DFT results

| Formula | Space group | Method | DOS at the Fermi level [per eV per atom] |
|---|---|---|---|
| Sr3Zn2As4 | C2/m | r²SCAN+rVV10 | 0.10 |
| Sc3RuCu2 | Cmmm | r2SCAN | 0.65 |